Computed values

Compound, Space group, System, Method, E(ε) − E(0) [meV/atom], Mean in-plane normal stress in the tension-positive convention [GPa]
tetragonal SrMg2Bi2, I4/mmm, -2% biaxial strain in the (001) plane, PBEsol+D3, 5.934, -1.692